c-boron nitride, B-site Ti (Ti_B), charge 0, spin 1/2, about D2d symmetry, nucleus: B with 4 N at 1.56 to 1.57 Å, 3.61 Å from the atom with the most spin, mean of 4 alike
functional: HSE06 hybrid DFT
remark: in a test radical the isotropic part was over 25% off the all-electron value
isotropic ¹¹B hyperfine coupling constant: 0.14 MHz
A_dip(¹¹B) (A∥ = A_iso + 2A_dip): 0.59 MHz